Calculated properties

Crystal & Symmetry & Method & Result \\
\hline
Ca$_2$PtCu$_3$Ga$_4$ & P-4m2, No. 115 & DFT (r2SCAN) & unscreened plasma energy of free electrons 5.58 eV; least unscreened plasma energy over polarisations 3.47 eV; lowest plasmon 13.24 eV; plasmonic quality −ε1/ε2 at 633 nm 1.2; sunlight absorbed by an opaque piece 26 %; daylight through a 10 nm film 33 % \\
La$_7$GeP$_5$ & Cmcm, No. 63 & r2SCAN+rVV10 & elastic constant (C44) 31.4 GPa; elastic constant (C55) 31.6 GPa; elastic constant (C66) 53.9 GPa \\
P2Se & P21/m & r2SCAN+rVV10 & bulk over shear modulus 1.14; longitudinal sound speed 4.35 km/s; transverse sound speed 2.77 km/s; mean sound speed 3.04 km/s; Debye temperature 327 K; minimum lattice thermal conductivity 0.72 W/(m K) \\
YAgSe$_2$ & Cm, No. 8 & DFT (r2SCAN) & volume 24.5 Å³ per atom \\
AcNpN$_3$ & R-3c, No. 167 & DFT (r2SCAN) & volume 15.5 Å³ per atom \\
Sc$_6$As$_5$S & C2/m, No. 12 & DFT (r2SCAN) & mean interband ε2 from 800 to 2500 nm 4.5 \\
Tl$_2$SrSe$_2$ & R-3m, No. 166 & r2SCAN+rVV10 & distance to the next valence band 1.26 eV \\
CsBiO3 & R-3 & r2SCAN with spin–orbit coupling & valence spin splitting 0.00 meV; valence spin splitting coefficient α 0.00 eV Å; conduction spin splitting 0.00 meV; conduction spin splitting coefficient α 0.00 eV Å \\
Cs$_2$SrI$_4$ & C2/m, No. 12 & r2SCAN+rVV10 & computed least direct gap 4.25 eV; computed band gap with spin-orbit coupling 3.67 eV \\
ZrWO4 & I41/amd & r2SCAN+U & mean spins with what they induce (W) 2 μB \\
AgRuTeO$_6$ & P-31c, No. 163 & r2SCAN shifted to the HSE06 gap & refractive index at long wavelengths 2.88; electronic permittivity 8.28; refractive index at 589 nm 2.36; birefringence at long wavelengths 0.279; birefringence at 589 nm 0.232; onset of direct absorption at 1 per μm 1.08 eV \\
Ba$_2$La$_4$Ti$_5$O$_{18}$ & R3m, No. 160 & r2SCAN shifted to the HSE06 gap & refractive index at 589 nm (across c) 2.36; refractive index at 589 nm (along c) 2.31 \\
Ga$_2$BiAs & R3m, No. 160 & r2SCAN+rVV10 & wavelength (dip in reflectance) 560 nm; reflectance (dip in reflectance) 40 % \\
Cs$_3$HSe$_2$O$_8$ & C2/c, No. 15 & DFT (r2SCAN) & elastic constant (C44) 11.6 GPa; elastic constant (C55) 11.7 GPa; elastic constant (C66) 8.2 GPa; elastic constant (C15) 0.1 GPa; elastic constant (C25) 5.0 GPa; elastic constant (C35) -1.3 GPa \\
La4Sb2N2S & C2/m & r2SCAN+rVV10 & elastic constant (C11) 63.8 GPa; elastic constant (C12) 34.4 GPa; elastic constant (C13) 12.8 GPa; elastic constant (C22) 104 GPa; elastic constant (C23) 52.4 GPa; elastic constant (C33) 82.8 GPa \\
TaMo8 & I4/mmm & DFT (r2SCAN) & shear modulus 124 GPa; Young's modulus 322 GPa; Poisson ratio 0.30; density 11 g/cm³; hydrostatic bulk modulus 266 GPa; universal anisotropy index 0.23 \\